DFT results

Within WC, HgZnSTe in I212121 (remark: doubtful: the gap is so narrow that the bands may be inverted) is found to have a conduction-band effective mass of 0.03 m₀. Ag2In2SSe3 in C2 was studied in HISS, where its conduction-band effective mass equals 0.14 m₀. Mg2Pb3S3Se2 in R-3m was studied in DFT-r2SCAN, where its conduction-band effective mass equals 0.31 m₀. Within DFT-PBEsol, Au2Ga2SSe3 in C2 is found to have a conduction-band effective mass of 0.11 m₀.